Computed values

O interstitial in amorphous Ga-Zn-O (Ga:Zn = 1:2) (net charge -1, O-Zn bond distances: 1.93/1.98/2.00 Å) was studied in r2SCAN (remark: a learned potential made the glass), where its q_Bader of that O equals -1.09 e. oxygen interstitial (O_i) in a-In-Ga-Zn-O with In:Ga:Zn = 1:3:2 (q = -1, bond distances in Å: O-Ga 1.89, O-Ga 1.91, O-Zn 2.06) was studied in r2SCAN (remark: a learned potential made the glass; a lower form of another sort isn't counted), where its q_Bader of that O equals -1.12 e. Within r2SCAN, O interstitial in amorphous Ga-Zn-O (Ga:Zn = 5:1) (q = -1, bond distances in Å: O-Ga 1.89, O-Ga 1.97, O-Zn 2.09) (remark: a learned potential made the glass) is found to have a q_Bader of that O of -1.12 e. interstitial O in amorphous InGaZnO4 (charge -1, with O bonded to Ga at 1.95 Å, Ga at 2.04 Å, Zn at 2.12 Å) was studied in r2SCAN (remark: a learned potential made the glass; a lower form of another sort isn't counted), where its q_Bader of that O equals -0.93 e.